First-principles data

formula	theory	Mo-Cl distance (reacting bond in the first reactant) [Å]	Mo-Cl Mayer bond order (reacting bond in the first reactant)	Hirshfeld charge on the Mo in the first reactant [e]	H-Si distance (reacting bond in the second reactant) [Å]	H-Si Mayer bond order (reacting bond in the second reactant)
the gas-phase silylation MoCp2Cl2 + SiH4 → Mo(SiH3)Cp2Cl + HCl	ωB97X-D3(BJ)	2.44	0.91	0.50	1.48	0.96